- Hf on Ga's site near the interface of amorphous Al2O3 on β-Ga2O3(-201), 2.3 Å into the β-Ga2O3 from interface 1: DFT (r2SCAN) (remark: one site in one model; shallow levels aren't counted) stable charge across the gap of β-Ga2O3 1 e